Computed values

formula	system	theory	remark	adsorption energy, negative when adsorption is favourable [eV]
AlCl3 adsorbed on amorphous SiO2 with 4.1 F per nm²	coverage 0.69 per nm², intact	HSE06-D3//r2SCAN+rVV10	not checked against measurements; one small patch, and a learned potential made the glass; counts from the monomer, though the vapour can be largely dimers; the surface is metastable, as it has a lower form	-0.91
1,3-butadiene adsorbed on hydroxylated α-Al2O3(0001), with 15.3 bridging OH per nm²	coverage 0.73 per nm², intact	HSE06-D3//r2SCAN+rVV10	not checked against measurements	-0.54